Calculated properties

At the CCSD(T)//ωB97X-D3(BJ) level, the gas-phase electron–NiOBr collision process yielding the NiO⁺ fragment ion, a neutral Br atom and 2 free electrons (remark: not checked against measurements) shows a thermochemical onset at 0 K of 11.95 eV. At the DFT (r2SCAN) level, an O atom (neighbours In at 2.05 Å (which has 5 O), In at 2.09 Å (5 O), In at 2.17 Å (5 O); 2.78 Å from the defect) at an O vacancy (charge +2; the missing O was bonded to 4 In; nearest metals In at 2.1 Å, In at 2.2 Å, In at 2.9 Å, In at 3.0 Å and In at 3.9 Å) in In2O3 (amorphous) (remark: not checked against measurements; a learned potential made the glass; without the cell's charged background, about 0.2 eV higher per unit of positive charge; with the core hole its sign may differ) shows an initial-state oxygen 1s core-electron binding energy minus its mean value in the film without defects of 0.62 eV and an initial-state oxygen 1s core-electron binding energy minus that of the same atom without the defect of 0.54 eV. According to RPBE//rev-vdW-DF2, SiH-covered Ru/Si-terminated RuSi(110) in the CsCl structure (0.97 nm² of surface per periodic cell) (remark: not checked against measurements) has an average formation energy per adsorbed species at 1.0 per square nanometre, relative to SiH4 and H2 in the gas phase of -0.09 eV, an average formation energy per adsorbed species at 4.1 per square nanometre, relative to SiH4 and H2 in the gas phase of -0.34 eV and an average formation energy per adsorbed species at 8.2 per square nanometre, relative to SiH4 and H2 in the gas phase of -0.31 eV. At the HSE06 on r2SCAN geometries level, an In atom (neighbours O at 2.13, 2.13, 2.20 and 2.30 Å; H at 1.72 Å; nearest metal Zn at 3.19 Å; 1.72 Å from the defect) at interstitial H (charge -1; as H on metal; nearest metals In at 1.7 Å, Zn at 3.0 Å, Ga at 3.2 Å, Zn at 3.4 Å and Zn at 3.5 Å) in a-InGaZnO4 obtained at a quenching rate of 270 K ps⁻¹ (remark: such values missed their lab check, which had only other elements; a learned potential made the glass; usually not the lowest form at this charge) shows a ¹¹⁵In quadrupole coupling C_Q (eQV_zz/h) of -366 MHz and an asymmetry parameter η of the electric field gradient tensor of 0.84. At the r2SCAN+rVV10 level, charge-compensated Al/Ga co-doped polar orthorhombic ZrO2 (Pca2_1) with Al on 3.12% and Ga on 3.12% of cation sites and vacancies on 1.56% of O sites (zero external stress, random alloy modelled by one Zr30AlGaO63 SQS) (remark: not checked against measurements) shows an average high-frequency dielectric constant ε_∞ of 4.96. At the DFT (r2SCAN) level, an O vacancy with added 2 H near the interface of amorphous Al2O3 on β-Ga2O3(-201) (1.1 Å into the amorphous Al2O3 from interface 1) (remark: one site in one model; this method missed its lab check) shows an equilibrium O-H bond length, charge state +2 of 0.965 Å, a harmonic O–H stretching wavenumber in charge state +2 of 3743 cm⁻¹, an anharmonic ν(O-H), q = +2 of 3559 cm⁻¹, a harmonic O-D stretching-mode wavenumber in the +2 charge state of 2725 cm⁻¹ and a ν_anh(O-D), charge +2 of 2627 cm⁻¹. According to LAK on r2SCAN geometries, an O atom (bonded to 4 Ga; to 3 Ga without the defect; 3.39 Å from the defect) at an O vacancy holding one H (charge +1; as H on metal; the missing O was bonded to 3 Ga; nearest metals Ga at 2.0 Å, Ga at 2.2 Å, Ga at 2.7 Å, Ga at 3.0 Å and Ga at 3.3 Å) in a-In-Ga-O (cation ratio In:Ga = 1:5) (remark: such values missed their lab check; a learned potential made the glass; includes a lasting rearrangement of the glass; the sign means little, as η is near 1) has a C_Q (e²qQ/h) of ¹⁷O of 2.87 MHz. At the RPBE//r2SCAN+rVV10 level, the reaction SiH2Cl2(g) → SiH2Cl* + Cl* (dissociative adsorption) at the two atoms of one dimer (bare Ge and bare Ge) on otherwise hydrogen-covered germanium (001)-(2×1) surface (cell cross-section 2.56 nm² parallel to the surface) (remark: not checked against measurements) shows an E_ads before reaction (negative = bound) of 0.22 eV and a product energy referenced to the separated reactants of -0.76 eV. According to r2SCAN-D4//ωB97X-D3(BJ), the gas-phase bond fission of H2NCH2CH2NH2 yielding NH2CHCH2NH2 + H (parent molecule: ethylenediamine) (remark: not checked against measurements) has a dissociation energy at 0 K of 3.59 eV. According to DFT (r2SCAN), an H atom (neighbours Zn at 1.67 Å (which has 3 O), Zn at 1.71 Å (4 O); nearest O at 2.45 and 2.56 Å) at interstitial H (charge -1; as H on metal; nearest metals Zn at 1.7 Å, Zn at 1.7 Å, Zn at 2.5 Å, Zn at 2.7 Å and Zn at 2.8 Å) in a-In-Zn-O (cation ratio In:Zn = 1:3) (remark: such values missed their lab check, which had only other elements; a learned potential made the glass; usually not the lowest form at this charge) has an electric quadrupole coupling constant C_Q of the ²H nucleus of 0.054 MHz and an asymmetry parameter η of the electric field gradient tensor of 0.46. At the r2SCAN+rVV10 level, the band of the antisymmetric C-H stretch of CH3 bonded to C (6 modes per cell) at the reacting site after the step AsH2C(CH3)3(g) → AsHC(CH3)3* + H* (at two bonded surface atoms (bare Al and bare As)) on clean AlAs(110) (cell covering 1.4 square nanometres) (remark: not checked against measurements; the product may have lower forms) shows an infrared band strength per cell for out-of-plane polarisation of 52 km/mol. At the PBEsol on r2SCAN+rVV10 geometries level, BaTiO3 crystallized in a perovskite lattice ((001) film clamped to the lattice of SrMoO3, space group Cm, pseudocubic axes a ≤ b) (remark: not checked against measurements) shows a site-averaged aa component of the Ba Born effective charge tensor of 2.77 e, a mean Born charge of barium in the b direction of 2.77 e, an average dynamical effective charge of barium in the c direction of 2.86 e, a site-averaged aa component of the Ti Born effective charge tensor of 6.69 e, a mean Born charge of titanium in the b direction of 6.69 e and an average dynamical effective charge of titanium in the c direction of 5.56 e. According to r2SCAN+rVV10, the reaction [C3H8Si]H* + RuO4 → [C3H8Si]ORuO2(OH)* at a full inhibitor layer of (dimethylamino)trimethylsilane (bound by SiMe3(NMe2) + H* → SiC3H9* + C2H7N; 2.8 per nm²) on a-SiO2 (4.1 OH/nm²) (cell footprint 1.45 nm²) (remark: not checked against measurements; one patch of a glass that a learned potential made; the slab has a lower form) has a reaction energy to the adsorbed products, relative to the separated reactants of -0.78 eV. According to r2SCAN on r2SCAN+rVV10 geometries, a surface Ti atom (bonded to 8 Si, and to N of the adsorbate; 0.2 Å above the adsorbate-free surface's top heavy atom; one of 2 alike) beside intact adsorbed HfCp(NMe2)3 on bare C54-TiSi2(001) (coverage 0.64 per nm²) (remark: the thin slab distorts; the surface is metastable, as it has a lower form; partly dissociated, with a bond stretched by over 18%) has a ground-state QTAIM charge of Ti of 1.39 e and an atoms-in-molecules (AIM) charge on Ti with the core vacancy present and its charge counted of 0.98 e. At the optB88-vdW//rev-vdW-DF2 level, the loss of one F atom from adsorbed SiF3 to the Mo(111) surface, leaving SiF2* and F* (remark: not checked against measurements) shows a reaction energy for separately adsorbed reactants and products of -0.01 eV. According to RPBE//r2SCAN+rVV10, the reaction SiMe3(NMe2) → SiMe3* + NMe2* (dissociative adsorption) on Ru(0001), with a quarter layer of O in hcp hollows (2×2) (1.01 nm² cell) (remark: not checked against measurements) has an E_ads before reaction (negative = bound) of 0.19 eV, a product energy referenced to the separated reactants of 0.63 eV and a product energy referenced to the separated reactants, at the energetically preferred site found of 0.04 eV. At the DFT (LDA) level, rutile TiO2 ((110) film strained 50% of the way to the lattice of IrO2, space group Cmm2, the ideal rutile cell's axes a ≤ b, single domain at 0 K and fixed strain) (remark: the same calculation in r2SCAN+rVV10 missed its lab check; the cell is polar, so this may be a frozen ferroelectric's response; undoped rutile TiO2 comes out much too soft) shows an average static permittivity ⟨ε_s⟩ of 176, an out-of-plane static dielectric constant of 173, a static dielectric constant along a of 165, a static dielectric constant along b of 165 and a static permittivity parallel to the c axis of 199. At the PBE0-D3(BJ) level, the gas-phase reaction RuO3 → RuO2 + O (remark: not checked against measurements) shows a BDE at 298 K of 404.9 kJ mol⁻¹ and an entropy change of the reaction at 298 K and 1 bar of 140 J/(mol K). According to HISS, As on Ga's site near the interface of Al2O3 on As-terminated In0.5Ga0.5As(001) (8.3 Å into the In0.5Ga0.5As from interface 1, the upper As-terminated (001) face of In0.5Ga0.5As against Al2O3) (remark: one site in one model; the same calculation in HSE06 missed its lab check) has an energy of the +2/+1 transition level relative to the valence-band edge of In0.5Ga0.5As of 0.38 eV and an energy of the +1/0 transition level relative to the valence-band edge of In0.5Ga0.5As of 0.64 eV. At the ωB97M-V//ωB97X-D3(BJ) level, the ZrBr⁻ + O dissociation channel of isolated ZrOBr⁻ (remark: not checked against measurements; spin-contaminated) shows a ΔE_diss(0 K) of 8.18 eV. At the RPBE level, Pd (Fm-3m, cubic) (under uniaxial tension along [110], all other stress components relaxed) shows a true stress at 1% elongation of 0.95 GPa, a true stress at 2.5% elongation of 1.97 GPa, a true stress at 5% elongation of 2.75 GPa, a true stress at 7.5% elongation of 3.20 GPa, a true stress at 8.8% elongation of 3.41 GPa and a true stress at 10% elongation of 3.50 GPa. At the r2SCAN+rVV10 level, a 6-atom Cu cluster on Cu(100) (lowest flat-lying form) shows a shortest Cu-Cu bond length in the cluster of 2.46 Å, a shortest distance to a surface Cu atom of 2.40 Å, a total Bader charge of the cluster of -0.12 e, a net spin magnetization of the cluster by Hirshfeld partitioning of 0.0 μ_B and a metal–support adhesion energy of the whole cluster, with the free cluster held in its adsorbed shape (positive if bound) of 12.64 eV. According to rev-vdW-DF2 on r2SCAN+rVV10 geometries, the reaction Si-N + H2 → Si-H + H-N of one molecule with one Si-N bond in hydrogenated amorphous silicon nitride (SiN:H) with 20% H (modelled as Si44N62H26) (at one 1.8 Å bond picked as typical, with the attacked Si bonded to 4 N, and the leaving N to 3 Si at angles of 113° and 140° to the bond) (remark: not checked against measurements; the glass is a bond-switching model) has an energy of the pre-reaction complex relative to the gas-phase molecule and the bare glass of 0.10 eV. According to DFT (PBEsol), Zr_Ga in zinc-blende GaAs (F-43m, cubic) (net charge +1 e) (remark: from a small supercell, whose images affect the defect strongly) has an on-site IFC of Zr (isotropic) of 12.5 eV/Å².